Computed values

unsupported (011) nanosheet comprising 8 cationic layers of m-HfO2 (P21/c), both in-plane lattice parameters strained by -1.5%, bare faces
functional: one-shot HSE06 on r²SCAN+rVV10 orbitals and geometries
remark: not checked against measurements
surface energy σ (mean of both faces, relative to the equally strained crystal): 1.65 J m-2
E − E_bulk(monoclinic P21/c, unstrained): 488.6 meV per cation
total energy of the uncleaved crystal at matching strain relative to that of undeformed monoclinic bulk (space group P21/c): 23.9 meV per cation

clean TiN(100) surface, reaction Mo(MeCp)(CO)2(NO) → Mo(MeCp)(CO)2(NO)* (between the inhibitors; Mo(MeCp)(CO)2(NO) = dicarbonyl(methylcyclopentadienyl)(nitrosyl)molybdenum) at a full inhibitor layer of acetylacetone (enol) (bound by Hacac → C5H7O2* + ½ H2; 3.4 per nm²), less one molecule per cell,, slab cell with a surface area of 1.78 nm²
functional: rev-vdW-DF2//r²SCAN+rVV10
remark: not checked against measurements; the top may be a constrained point on the way into the layer
apparent activation energy relative to the separated reactants: 0.30 eV
activation barrier from the adsorbed state: 0.75 eV

HfO2:Al,Ce (P21/c monoclinic), Al on 6.25% and Ce on 3.12% of cation sites, compensating vacancies on 1.56% of O sites, no applied stress, one SQS realization with cell contents Hf29Al2CeO63
functional: r²SCAN+rVV10
mass per unit volume: 9.713 g/cm3
effective frequency of the polar lattice vibrations: 335 cm^-1

pair of neutral Al and Pd atoms in vacuum, lowest electronic state found, relative to the separated-atom limit
functional: scalar-relativistic r²SCAN
remark: not checked against measurements
E_int at R = 1.1 Å: 58.85 eV
E_int at R = 1.2 Å: 35.44 eV
E_int at R = 1.3 Å: 20.93 eV
E_int at R = 1.4 Å: 11.82 eV
E_int at R = 1.5 Å: 6.033 eV
E_int at R = 1.6 Å: 2.323 eV